[r²SCAN] cubic perovskite CsHgF3 [Pm-3m]: E_f = -2.20 eV atom⁻¹
[r²SCAN+rVV10] Y3NTe3 [P21/c]: E_f = -1.79 eV atom⁻¹